We ran HSE06 on orthorhombic Ag₂CrO₄ [Pnma] and found that its formation energy is -0.9 eV/atom. Experimentally, it has a formation enthalpy of -728.36 kJ/mol, or -1.0784 eV/atom.
We ran r2SCAN on HfCrB4 [Cmmm] and found that its formation energy is -0.7 eV/atom.
When benitoite-type BaSi₄O₉ is calculated with HSE06, the formation energy is -3.0 eV/atom.
We ran r2SCAN+U on monoclinic CaV₃O₆ [P2₁/c] and found that its formation energy is -2.7 eV/atom.
When ScWC2 [R-3m] is calculated with r2SCAN, the formation energy is -0.5 eV/atom.
We ran r2SCAN on NiCd [P4/mmm] and found that its formation energy is 0.1 eV/atom.
When rhombohedral Ta₂Mo₂O₁₁ [R3̄m] is calculated with r2SCAN+rVV10, the formation energy is -2.6 eV/atom.
We ran r2SCAN on Ni3(O2)4 [R-3] and found that its formation energy is -0.6 eV/atom.
When orthorhombic Sc₂TiPt₃ [Immm] is calculated with r2SCAN, the formation energy is -1.2 eV/atom.
When TiV2O4 [Fd-3m] is calculated with r2SCAN+U, the formation energy is -2.7 eV/atom.
When monoclinic Cu₂SiTe₃ [Cc] is calculated with HSE06, the formation energy is -0.2 eV/atom.
We ran r2SCAN+rVV10 on rhombohedral SeF₆ [R3̄] and found that its formation energy is -1.8 eV/atom.